Calculated properties

| compound | space group | case | theory | total magnetic moment per cell [Bohr magnetons] | highest spin moment of any atom [Bohr magnetons] |
|---|---|---|---|---|---|
| Rb2NaAlH6 | Fm-3m | neutral H interstitial, 40-atom cell | r2SCAN+D3(BJ) | 1 | 0.066 |